We ran r2SCAN meta-GGA on PtCu3Zn4 (space group I4/mmm) and found that its B_0 is 147 GPa.

When NiMnSi (space group #189) is calculated with DFT (PBE), the B_0 is 163 GPa.

We ran r2SCAN meta-GGA on Be2Zr7Te2 (space group #44) and found that its B_0 is 103 GPa.

When Na3ICl2 (space group C2/c) is calculated with DFT (PBE), the B_0 is 16 GPa.

We ran r2SCAN meta-GGA on Ti2HO (space group P-3m1) and found that its B_0 is 204 GPa.

We ran r2SCAN meta-GGA on Cs2UO4 (space group I4/mmm) and found that its B_0 is 47 GPa.

We ran r²SCAN+U on AlCoO3 (space group #12) and found that its B_0 is 206 GPa.

When CoYB4 (space group #65) is calculated with r2SCAN meta-GGA, the B_0 is 193 GPa.

When HgBiNaF6 (space group #143) is calculated with r2SCAN meta-GGA, the B_0 is 86 GPa.

When dicesium trisulfide (Cs2S3) (space group #36) is calculated with r²SCAN+rVV10, the B_0 is 16 GPa.

When IrOs4CoW2 (space group #38) is calculated with r2SCAN meta-GGA, the B_0 is 379 GPa.

When In2LuLi (space group #225) is calculated with r2SCAN meta-GGA, the B_0 is 50 GPa.

We ran DFT (PBE) on LiB6S3 (space group #12) and found that its B_0 is 108 GPa.

When GaCoTi (space group #62) is calculated with DFT (PBE), the B_0 is 140 GPa.

When ThP2 (space group #62) is calculated with r2SCAN meta-GGA, the B_0 is 103 GPa.

When Cs2AgNbS4 (space group Fddd) is calculated with r²SCAN+rVV10, the B_0 is 19 GPa.

We ran r2SCAN meta-GGA on MoMg3Li5O8F (space group #1) and found that its B_0 is 104 GPa.

When GdRu3Si2 (space group P6/mmm) is calculated with r2SCAN meta-GGA, the B_0 is 192 GPa.

When In2SbAs (space group #115) is calculated with r2SCAN meta-GGA, the B_0 is 50 GPa.

When TaKN2 (space group #19) is calculated with r²SCAN+rVV10, the B_0 is 53 GPa.

We ran DFT (PBE) on InAu8Dy (space group #83) and found that its B_0 is 111 GPa.

When Rb2VCl4F (space group P4/mmm) is calculated with r²SCAN+U, the B_0 is 19 GPa.

We ran r2SCAN meta-GGA on OsYB (space group #62) (no spin) and found that its B_0 is 98 GPa.

When Bi4GaTi3Ba (space group #191) (no spin) is calculated with r2SCAN meta-GGA, the B_0 is 45 GPa.

We ran r²SCAN+rVV10 on Ag2Tl2ICl3 (space group #42) and found that its B_0 is 29 GPa.

When RbTi(CO3)2 (space group R-3m) is calculated with r²SCAN+rVV10, the B_0 is 61 GPa.

When RhTiP (space group #62) (no spin) is calculated with r2SCAN meta-GGA, the B_0 is 222 GPa.

We ran r2SCAN meta-GGA on Li2MgTa2O7 (space group Cm) and found that its B_0 is 121 GPa.

We ran r2SCAN meta-GGA on Cd5Li4Se4S3 (space group #119) (no spin) and found that its B_0 is 48 GPa.

When RbMnO2 (space group Cmcm) is calculated with r²SCAN+rVV10, the B_0 is 38 GPa.

When USr2BaO6 (space group #7) is calculated with r2SCAN meta-GGA, the B_0 is 99 GPa.

When Sn3PbPd2 (space group #42) is calculated with r2SCAN meta-GGA, the B_0 is 86 GPa.